Simulation summary

Compound, Symmetry, Case, lab value, Functional, Remark, Result
cubic ordered LaIn₀.₅Ga₀.₅(110) surface, No. 225, d_slab = 16.2 Å, -, PET-OMat-S (machine-learned potential), -, surface energy γ 0.70 J m-2
Zr6SiSb2, P-62m, "(10-10) surface, 13.0 Å film", -, r2SCAN+SOC, -, N(E) within ~0.2 eV of E_F 0.755 states/eV per atom
CsLiMgS2, C2/m, "neutral S vacancy (5-fold site), 30-atom cell, from the pure elements", -, MACE-MPA-0 (machine-learned potential), -, formation enthalpy 4.37 eV
orthorhombic PdRh₃Ba₂Sb₄, No. 21, "Cd_Sb center (site 2 of 3), 1-in-12 replacement", -, PET-OMAD-S (machine-learned potential), -, substitution energy E_sub 0.95 eV
monoclinic ordered Al₀.₅Ga₀.₅Te, No. 8, -, -, HSE06+D3(BJ), -, bulk elastic modulus 32 GPa
rhombohedral Ge₃NO₄F₃, No. 146, -, -, r2SCAN+rVV10, -, optical reflectivity at a wavelength of 589 nm 11.45 %; real refractive index (589 nm) 2.022; 589 nm extinction coefficient 0.020; real refractive index (193 nm) 1.817; 193 nm extinction coefficient 0.687
tetragonal CuAuPd₄, No. 123, -, -, PET-OMat-S (machine-learned potential), -, isotropic shear modulus μ (Hill approximation) 37.32 GPa; Hill-averaged Young's modulus 103.6 GPa; C11 216.2 GPa; C12 100.7 GPa; C13 146.9 GPa; C33 169.3 GPa
orthorhombic Al₃InSc₂N₆, No. 25, "P_N center (next to 4 Al and 2 In), 1-in-24 replacement", -, DFT (PBEsol), doubtful: the cell isn't fully relaxed, substitution energy E_sub 3.61 eV
rhombohedral magnesium orthovanadate(0001) surface, No. 166, d_slab = 9.1 Å, -, LDA+U, -, conduction band minimum below the vacuum level 5.59 eV
Cs4PtO4, C2/m, "(010) surface, 9.9 Å film", -, DFT (r2SCAN), -, ionization potential (IP) 3.39 eV
Cu2SiS3, Imm2, -, Cu2SiS3 (tetragonal): density 3.89 g/cm³ (X-ray density from lattice parameters), hybrid DFT (HSE06), -, length of lattice vector a 3.623 angstrom; b 11.00 angstrom; c-axis lattice parameter 5.365 angstrom; D_calc 3.906 g cm⁻³; average nearest-neighbor distance 2.184 angstrom; smallest interatomic separation 2.085 angstrom
trigonal AlTa₂Zr₂C₃, No. 156, "Ge_C center (site 4 of 6), 1-in-24 replacement", -, DFT (PBEsol), -, substitution energy E_sub 3.87 eV
tetragonal titanium trialuminide, No. 139, "Fe_Al center (site 2 of 5), Fe doping level: 8.33%", -, PBEsol+DMFT, -, largest long-lived d-shell local moment in the paramagnetic state 1.110 μ_B; max. instantaneous d moment 2.036 μ_B
triclinic Nb₄Ti₂CN₅, No. 1, "neutral V_Ti center (next to 6 N), calculated in a cell of 36 atoms", -, DFT (r2SCAN), -, "avg. 1NN radial relaxation around the defect (+ outward, − inward) 0.074 angstrom; maximum host-atom displacement Δr_max 0.184 angstrom"
orthorhombic Sc₃YSb₄, No. 65, -, -, r2SCAN+rVV10, -, N(E) within ~0.4 eV of E_F 0.146 states/eV per atom
Sr2HfPbO6, P21/c, -, -, hybrid DFT (HSE06), -, smallest interatomic separation 2.079 angstrom
rhombohedral Y₃La₅S₈, No. 166, -, -, DFT (PBEsol), -, C13 79.90 GPa; C33 125.9 GPa; C44 76.23 GPa; polycrystalline Poisson's ratio ν (Hill average) 0.291
rhombohedral CuLa₂Si(112̄0) surface, No. 160, d_slab = 8.4 Å, -, DFT (r2SCAN), -, N(E) within ~0.2 eV of E_F 0.727 states/eV per atom
CrPd3Cu3, -, "(0001) film, about 11 Å thick (on the ordered crystal's own axes), with Mn for the outermost Cr", -, HISS, -, calculated band gap 0.00 eV
tetragonal CuHfSc(100) surface, No. 129, d_slab = 4.7 Å, -, N12, -, surface energy γ 1.86 J m-2
orthorhombic ordered Mg₀.₅Zn₀.₅S₀.₇₅Se₀.₂₅, No. 38, -, -, WC, -, calculated band gap 2.09 eV
SrHN, Cmcm, "(001) surface, 10.8 Å film", -, optB88-vdW, doubtful: it includes the strain energy of another functional's geometry, surface energy γ 0.47 J m-2
tetragonal NiMnN₂, No. 122, "Zn_Ni center, 1-in-8 replacement", -, DFT-LDA, doubtful: it includes the strain energy of another functional's geometry, substitution energy E_sub 0.32 eV
orthorhombic Al₆Ni₂CoRu₃, No. 38, "Pd_Ru center (next to 8 Al, 2 Co, 1 Ni and 3 Ru), 1-in-6 replacement", -, DFT (r2SCAN), -, length of lattice vector a 2.955 angstrom; b 5.937 angstrom; c-axis lattice parameter 17.17 angstrom; average of the 14 shortest interatomic distances from the doping site 2.736 angstrom; volume change per atom 0.404 %
monoclinic Re₂Mo₃S₁₀, No. 8, "2D sheet, number of layers: 1", -, r2SCAN+D3(BJ), -, conduction band minimum below the vacuum level 4.37 eV
tetragonal Pt₂MnTa(100) surface, No. 139, d_slab = 5.8 Å, -, hybrid DFT (HSE06), -, N(E) within ~0.2 eV of E_F 0.415 states/eV per atom; spin polarization near E_F -0.29 %; largest local magnetic moment (spin contribution) 4.527 μ_B
Ag3Zn2F8, C2/m, "(110) surface, 11.1 Å film", -, BEEF-vdW, doubtful: it includes the strain energy of another functional's geometry, surface energy γ 0.16 J m-2
tetragonal cobalt monotelluride, No. 129, "2D sheet, number of layers: 1", -, DFT (r2SCAN), -, vacuum work function 4.20 eV
rock-salt titanium monocarbide, -, "As_Ti center, 1-in-16 replacement", -, DFT (r2SCAN), -, N(E) within ~0.4 eV of E_F 0.196 states/eV per atom
monoclinic Cr₂CoSe₄(110) surface, No. 12, d_slab = 6.8 Å, -, hybrid DFT (HSE06), -, calculated band gap 0.00 eV
tetragonal calcium tungsten oxide(100) surface, No. 141, d_slab = 7.4 Å, -, DFT (PBEsol), -, conduction band minimum below the vacuum level 3.09 eV
Co3NiCu4, Amm2, "neutral Cu vacancy (next to 4 Co, 6 Cu and 2 Ni), 32-atom cell, from the pure elements", -, DFT (r2SCAN), -, formation enthalpy 1.30 eV